crystal  symmetry  case  method  average κ<sub>L</sub> at 300 K (MLIP, BTE, one element's mass modified) [W/(m·K)]  largest principal value of the MLIP-BTE lattice thermal conductivity tensor at 300 K after mass substitution on one element [W/(m·K)]  smallest eigenvalue of κ<sub>lat</sub> (MLIP, phonon BTE, T = 300 K, one element's mass altered) [W/(m·K)]  ratio of κ<sub>ph</sub> along the most conductive direction to that along the least conductive at 300 K with one element assigned a different mass (Boltzmann transport, ML force field)  average isotopically pure lattice thermal conductivity at 300 K (BTE, machine-learning potential, atomic mass of one element changed) [W/(m·K)]  average phonon linewidth-to-frequency ratio at 300 K from the Boltzmann transport equation using a machine-learned potential with the mass of one element altered [%]
Ca2Mg12Sn7  P-6  temperature: 300, mass of: Ca, mass: 173.0  Boltzmann equation in PET-MAD, on a structure that the potential relaxed and DFT didn't, with Ca's mass set to 173  0.70  1.03  0.54  1.90  0.72  2.9
silver copper titanium sulfide AgCu<sub>3</sub>TiS<sub>4</sub>  P-43m  temperature: 300, mass of: Ag, mass: 63.5  Boltzmann equation in PET-MAD, on a structure that the potential relaxed and DFT didn't, with Ag's mass set to 63.5  1.29  1.29  1.29  1.00  1.30  5.8